Simulation summary

With DFT-r2SCAN, we obtain for cubic Lu$_3$Os$_3$Ga$_8$Sb (Pm$\bar{3}$m) a magnetization M of 0.00 μB per atom.
With DFT-r2SCAN, we obtain for Pr5As4S (I4/m) (remark: 4f moments left out) a magnetization M of 0.00 μB per atom.
Calculations on rhombohedral SnSb$_3$ (R$\bar{3}$m) with DFT-r2SCAN yield a magnetization M of 0.00 μB per atom.
Calculations on tetragonal BeZnSi$_2$As$_4$ (I$\bar{4}$) with DFT-HSE06 yield a magnetization M of 0.00 μB per atom.
With DFT-r2SCAN, we obtain for Ti2TaSb2 (P4/mbm) a magnetization M of 0.00 μB per atom.
With DFT-r2SCAN, we obtain for tetragonal Fe$_4$Ga (I4/m) a magnetization M of 2.08 μB per atom.
With DFT-r2SCAN, we obtain for cubic Co$_2$NbSn (Fm$\bar{3}$m) a magnetization M of 0.75 μB per atom. Experimentally, it has a saturation moment per atom of 0.13 μB (L2_1).
Calculations on Mn5As4 (Cmc21) with DFT-r2SCAN yield a magnetization M of 0.41 μB per atom.
Calculations on orthorhombic gallium(II) chloride (GaCl$_2$) (Pnna) with DFT-HSE06 yield a magnetization M of 0.00 μB per atom.
Calculations on Mn6Co6Ga3Ge (R-3m) with DFT-r2SCAN (remark: the magnetic order is undecided) yield a magnetization M of 0.75 μB per atom.
With DFT-HSE06, we obtain for monoclinic PbTi$_3$O$_7$ (P2$_1$/m) a magnetization M of 0.00 μB per atom.
Calculations on tetragonal Y$_2$Tl$_3$ (P4/m) with DFT-r2SCAN yield a magnetization M of 0.00 μB per atom.
With r2SCANh, we obtain for Sr3CaO4 (Pm-3m) a magnetization M of 0.00 μB per atom.
With DFT-PBEsol, we obtain for orthorhombic TiMo (Cmmm) a magnetization M of 0.00 μB per atom.
With r2SCAN+U, we obtain for Li4Mn3Ti2O10 (P-1) a magnetization M of 0.00 μB per atom.
Calculations on cubic Zr$_3$Ni$_3$Sb$_4$ (I$\bar{4}$3d) with DFT-PBEsol yield a magnetization M of 0.00 μB per atom.
Calculations on palmierite-type Ba$_3$Nb$_2$O$_8$ with r2SCANh yield a magnetization M of 0.00 μB per atom.
With r2SCAN+rVV10, we obtain for monoclinic ordered CuAlTe$_{1.5}$S$_{0.5}$ (C2) a magnetization M of 0.00 μB per atom.
With DFT-r2SCAN, we obtain for monoclinic TiV$_2$C$_3$ (C2/m) a magnetization M of 0.00 μB per atom.
Calculations on monoclinic Al$_2$Se$_2$S (Cc) with DFT-r2SCAN yield a magnetization M of 0.00 μB per atom.
With r2SCAN+rVV10, we obtain for monoclinic Li$_5$TaO$_5$ (C2/m) a magnetization M of 0.00 μB per atom.
With r2SCAN+rVV10, we obtain for NdNiCl (P-3m1) (remark: 4f moments left out) a magnetization M of 0.00 μB per atom.
Calculations on trigonal HfZrN (P3m1) with DFT-r2SCAN yield a magnetization M of 0.07 μB per atom.
With r2SCAN+U, we obtain for NH4Cu(HSeO3)2Cl (P212121) a magnetization M of 0.00 μB per atom.
Calculations on tetragonal TaNi$_2$Rh (I4/mmm) with r2SCAN+rVV10 yield a magnetization M of 0.00 μB per atom.
With DFT-r2SCAN, we obtain for orthorhombic Mn$_5$Ge (Cmmm) (remark: the magnetic order is undecided) a magnetization M of 0.40 μB per atom.
Calculations on tetragonal Mg$_2$VO$_3$ (I4/mmm) with r2SCAN+U yield a magnetization M of 0.00 μB per atom.
With r2SCAN+rVV10, we obtain for cubic Li$_3$Zn (Fm$\bar{3}$m) a magnetization M of 0.00 μB per atom.
Calculations on rhombohedral Sb$_2$SeBr (R$\bar{3}$m) with r2SCAN+rVV10 yield a magnetization M of 0.00 μB per atom.
Calculations on rhombohedral scandium carbodiimide (Sc$_2$(CN$_2$)$_3$) (R$\bar{3}$c) with r2SCAN+rVV10 yield a magnetization M of 0.00 μB per atom.
Calculations on Ruddlesden–Popper Nd$_2$Ti$_2$O$_5$S$_2$ with r2SCAN+rVV10 (remark: 4f moments left out) yield a magnetization M of 0.00 μB per atom.
Calculations on TaMn3 (P3m1) with DFT-r2SCAN yield a magnetization M of 0.00 μB per atom.